TASK run on HfN₂ (hafnium nitride) (Pa3̄) finished: calculated bandgap energy = 1.99 eV